DFT results

B1 Hf3 N5 [P4/ncc, No. 130]
functional: r²SCAN
density: 11.33 g/cm³
energy above competing phases: 240 meV/atom
cohesive energy: 6.99 eV/atom

S7 Te1 [P2₁, No. 4]
functional: r2SCAN+rVV10
bulk modulus: 11 GPa

Be2 Ca1 P2 [P-3m1, No. 164]
functional: diffusion Monte Carlo on cohesion (with LDA's fixed nodes)
cohesive energy by diffusion Monte Carlo: 3.87 eV per atom

Ca2 Co1 Fe2 N3 [C2/m, No. 12]
functional: r²SCAN
volume: 15 Å³/atom

N4 Zr3 [Cmcm, No. 63]
functional: HSE
calculated least direct gap: 0.94 eV
measured: N4 Zr3 (cubic (c-N4 Zr3), I-43d): band gap 1.6 eV

Fe1 K1 O2 [Pna2₁, No. 33]
functional: r2SCAN+U
bulk modulus: 57 GPa

Be3 F12 O16 Se1 Te8 [Pm, No. 6]
functional: HSE06+D3
calculated band gap: 5.1 eV

N4 Na1 Nb2 Ta1 (011) [Pmma, No. 51]
functional: r²SCAN
work function: 3.2 eV

Gd2 Ni2 O5 [Pnma, No. 62]
functional: r2SCAN+U
formation energy: -2.5 eV/atom

Al2Hf3N5 [P3m1]
functional: r²SCAN
formation energy: -1.6 eV/atom

Ca1 F1 Ir1 O3 [Pnn2, No. 34]
functional: r²SCAN
density: 7.04 g/cm³
energy above competing phases: 49 meV/atom
cohesive energy: 5.18 eV/atom
states at Fermi level: 0.23 per eV per atom

Ag2 O5 Ru1 Sc1 [I4mm, No. 107]
functional: r²SCAN
formation energy: -1.3 eV/atom

In2 Ni1 Pd5 [P4/nmm, No. 129]
functional: r²SCAN
formation energy: -0.4 eV/atom

Al2 Fe1 Te6 Zn1 [P2, No. 3]
functional: r2SCAN+rVV10
volume: 29 Å³/atom

B4 C1 Sc3 [C2, No. 5]
functional: r²SCAN
volume: 11 Å³/atom

MnCrRuO6 [P42nm], element: Ru
functional: PBEsol+U+V
mean U by linear response: 5.56 eV
mean V to the ligands by linear response: 1.44 eV
d share of the valence-band top by PBEsol+U+V: 13 %

O1 Zr3 (10-11) [R-3, No. 148]
functional: r²SCAN
surface energy: 2.0 J/m2

Nb2 Se5 Zn2 [P3m1, No. 156]
functional: r2SCAN+rVV10
remark: the magnetic order is undecided
net magnetic moment: 0.0 μB/atom

BaReO3 [Pnnm], (100) surface
functional: r²SCAN
ionization energy: 2.8 eV

Co3 Mg1 Zn2 [P6/mmm, No. 191]
functional: r²SCAN
density: 6.61 g/cm³
energy above competing phases: 159 meV/atom
cohesive energy: 3.06 eV/atom
states at Fermi level: 0.55 per eV per atom

LaPd7Si2 [P21/m], no spin
functional: r²SCAN
volume: 17 Å³/atom

Ge3 N5 Sc1 [P2₁/m, No. 11], no spin
functional: r²SCAN
volume: 12 Å³/atom

Co12 Fe2 P7 [P-6, No. 174]
functional: r²SCAN
formation energy: -0.4 eV/atom

GaTi4N3 [P63/mmc]
functional: r²SCAN
volume: 11 Å³/atom